When MoCl5 adsorbed on a full inhibitor layer of 1,2-ethanedithiol (bound by ethanedithiol → C2H5S2* + ½ H2; 3.4 per nm²), less one molecule per cell, on bare TiN(100) slab (lateral cell area: 1.78 nm²) is calculated with transition-state theory on r²SCAN+rVV10 (remark: not checked against measurements; the reference layer relaxed to a lower form; with estimated vibrations), the Arrhenius activation energy of molecular desorption (400 °C) is 3.96 eV, the log10 of the prefactor of molecular desorption in s⁻¹ (400 °C) is 19.3, the log10 of the rate constant of molecular desorption in s⁻¹ (250 °C) is -18.9, the log10 of the rate constant of molecular desorption in s⁻¹ (400 °C) is -10.4 and the log10 of the rate constant of molecular desorption in s⁻¹ (550 °C) is -5.0.
When the reaction Hf(NEtMe)4 → Hf(NEtMe)3* + NEtMe* (Hf(NEtMe)4 = tetrakis(ethylmethylamido)hafnium) on bare TiC(100) slab (supercell area 1.21 nm², p_gas = 10 Pa) is calculated with transition-state theory on optB88-vdW//r²SCAN+rVV10 (remark: r2SCAN+rVV10 missed its lab check on sticking probabilities; a higher saddle may lie on the way; crowded by its periodic images), the Arrhenius activation energy of the reaction from the adsorbed state (250 °C) is 0.90 eV, the log10 of the rate constant of the reaction from the adsorbed state in s⁻¹ (250 °C) is 5.3, the log10 of the reverse rate constant in s⁻¹ (250 °C) is 4.6 and the log10 of the forward rate per site in s⁻¹, ignoring the reverse reaction (250 °C) is 4.0.
We ran transition-state theory on r²SCAN+rVV10 on H2 adsorbed on a-TiO2, 4.1 OH·nm⁻², with O-Ru(C5H5)(CO)2* from CpRu(CO)2Et (O-H* + RuCpEt(CO)2 → O-Ru(C5H5)(CO)2* + C2H6) (supercell area 1.46 nm², p_gas = 10 Pa) (remark: not checked against measurements; one patch of a glass that a learned potential made) and found that its log10 of the equilibrium fractional coverage by the intact molecule, ignoring reactions (250 °C) is -8.0.
When tricarbonyl(trimethylenemethane)ruthenium adsorbed on a full inhibitor layer of aniline (bound by aniline → aniline*; 3.3 per nm²), less one molecule per cell, on fluorine-functionalized amorphous HfO2 at a coverage of 6.7 F/nm² (lateral cell area: 1.19 nm²) is calculated with rev-vdW-DF2//r²SCAN+rVV10 (remark: not checked against measurements; one patch of a glass that a learned potential made; the slab has a lower form), the molecular adsorption energy (negative if bound) is -0.64 eV.
When HfCl4 adsorbed on a full inhibitor layer of (dimethylamino)trimethylsilane (bound by SiMe3(NMe2) → SiMe3(NMe2)*; 0.9 per nm²) on fluorine-functionalized amorphous Al2O3 at a coverage of 7.2 F/nm² (supercell area 1.11 nm², p_gas = 10 Pa) is calculated with transition-state theory on r²SCAN+rVV10 (remark: not checked against measurements; one patch of a glass that a learned potential made; the slab has a lower form; with estimated vibrations), the log10 of the equilibrium fractional coverage by the intact molecule, ignoring reactions (250 °C) is -0.5.
We ran r²SCAN+rVV10 on HfCl4 adsorbed on a full inhibitor layer of benzoic acid (bound by PhCOOH → C7H5O2* + ½ H2; 5.4 per nm²), less one molecule per cell, on bare Cu(111) (1.48 nm² cell) (remark: not checked against measurements) and found that its molecular adsorption energy (negative if bound) is -0.37 eV.
When the reaction Ru(dmpd)* + H2 → RuH(dmpd)* + H* (with that H on an atom that held the fragment) on amorphous Si3N4 with 4.3 NH2 and 4.3 NH per nm², carrying the product of N-H* + Ru(dmpd)2 → N-Ru(dmpd)* + Hdmpd (1.16 nm² cell) is calculated with HSE06-D3(BJ)//r²SCAN+rVV10 (remark: not checked against measurements; its edge-sharing tetrahedra may be unusually reactive; one patch of a glass that a learned potential made; the precursor's own reaction is doubtful; the slab has a lower form), the activation barrier (from the adsorbed state) is 0.48 eV, the transition-state energy (relative to the separated reactants) is 0.27 eV and the reaction energy (from the separated reactants to the adsorbed products) is -0.47 eV.
We ran transition-state theory on r²SCAN+rVV10 on the reaction C5H7O2* + H2O → Hacac + OH* at a full inhibitor layer of acetylacetone (enol) (bound by Hacac → C5H7O2* + H*; 2.6 per nm²) on bare C54 TiSi2(001) surface (supercell area 1.57 nm², p_gas = 10 Pa) (remark: this method missed its lab check on layers' densities and losses; the slab has a lower form) and found that its log10 of the reaction probability per collision (250 °C) is -10.4.
We ran transition-state theory on r²SCAN+rVV10 on the reaction LaCp3 → C15H14La* + H* (by C-H scission; LaCp3 = tris(cyclopentadienyl)lanthanum) at a full inhibitor layer of butanethiol (bound by BuSH → C4H9S* + ½ H2; 6.1 per nm²) on bare (110) face of tungsten (supercell area 1.48 nm², p_gas = 10 Pa) (remark: not checked against measurements; from a constrained structure, not a true saddle; the final products' energy is unknown; the inhibitors move aside, over an unknown barrier; with estimated vibrations) and found that its log10 of the net rate per site in s⁻¹, ignoring competing reactions (150 °C) is -80.7, its log10 of the net rate per site in s⁻¹, ignoring competing reactions (250 °C) is -65.8 and its log10 of the net rate per site in s⁻¹, ignoring competing reactions (350 °C) is -55.7.
When the reaction [C4H9S]* + MoO2Cl2 → Cl* + [C4H9S]MoO2Cl at a full inhibitor layer of butanethiol (bound by BuSH → C4H9S* + ½ H2; 7.0 per nm²) on bare Rh(111) (0.99 nm² cell) is calculated with rev-vdW-DF2//r²SCAN+rVV10 (remark: not checked against measurements; a lower path may exist; an inhibitor lifts off the surface, over an unknown barrier; from a constrained structure, not a true saddle; includes a rearrangement of the surface; its electronic state is in doubt; r2SCAN+rVV10's magnetism here may be an artefact), the transition-state energy (relative to the separated reactants) is 4.66 eV and the activation barrier (from the adsorbed state) is 5.08 eV.
When the reaction Si-H* + Si3H8 → Si-SiH3* + SiH3(SiH3) on (110)-oriented silicon terminated with one hydrogen per topmost surface atom (supercell area 1.25 nm², p_gas = 10 Pa) is calculated with transition-state theory on HSE06-D3(BJ)//r²SCAN+rVV10 (remark: r2SCAN+rVV10 missed its lab check on sticking probabilities), the Arrhenius activation energy of the reaction from the adsorbed state (250 °C) is 2.31 eV, the log10 of the rate constant of the reaction from the adsorbed state in s⁻¹ (250 °C) is -10.6, the log10 of the reverse rate constant in s⁻¹ (250 °C) is -11.2 and the log10 of the reaction probability per collision (250 °C) is -23.1.
We ran rev-vdW-DF2//r²SCAN+rVV10 on the reaction Ru(tmm)(CO)3 → C7H5O3Ru* + H* (by C-H scission; Ru(tmm)(CO)3 = tricarbonyl(trimethylenemethane)ruthenium) at a full inhibitor layer of imidazole (bound by imidazole → C3H3N2* + ½ H2; 4.4 per nm²) on bare (0001) face of ruthenium (lateral cell area: 1.57 nm²) (remark: not checked against measurements; the inhibitors move aside, over an unknown barrier) and found that its reaction energy (from the separated reactants to the adsorbed products) is 0.03 eV.